DFT results

Formula  Symmetry  Theory  Remark  Formation energy per atom [eV/atom]
bismuth indium sulfide (BiInS3)  Cmc21, no. 36  r²SCAN+D3(BJ)-ATM+SOC  -  -0.57
Si2STe3  Cm, no. 8  rVV10  -  -0.12
tungsten ruthenium silicide (WRu2Si)  P4/mmm, no. 123  HSE06  doubtful: it includes the strain energy of another functional's geometry  -0.47
indium gallium antimonide (In3GaSb4)  I-42m, no. 121  PBEsol  -  -0.08
Sr2Pt2GaGe  P4mm  HSE06  -  -0.76
intermetallic Pd5Sn  C2/m, no. 12  r2SCAN  -  -0.37
Nb3C2  P4/mbm  PET-OMat-S (machine-learned potential)  -  -0.17
CoPtCu10  C2/m  PBEsol  -  0.02
sodium rhodium sulfide (NaRhS2)  P-3m1, no. 164  SG4  -  -0.76
beryllium copper tin telluride (BeCu2SnTe4)  I-4, no. 82  r2SCAN  -  -0.24
magnesium tin zinc oxide (MgSnZn3O5)  Imm2, no. 44  HSE06  -  -1.54
Zr2TiS3Se3  R3, no. 146  PBEsol  doubtful: it includes the strain energy of another functional's geometry  -1.42
Li5Br4F  R-3m  vdW-DF2  -  -2.03
iron ruthenium rhodium germanide (FeRuRhGe)  F-43m, no. 216  MS-PBEl  -  -0.35
RbCrSe2  R3m  r²SCAN+rVV10  -  -0.97
intermetallic ZrPtNiZn  I-4m2, no. 119  PET-OMat-S (machine-learned potential)  -  -0.63